compound; space group; theory; result
intermetallic Mg2Pd6Ag; P4_2/mnm, No. 136; r2SCAN; mean atomic volume 15.4 Å³/atom
Zr3TiBi2; Immm; r2SCAN; bulk modulus B 103 GPa